First-principles data

Q: What does GGA-PBEsol give for BaPdP in P6̄m2, no. 187?
A: The cell volume per atom is 24 Å³/atom.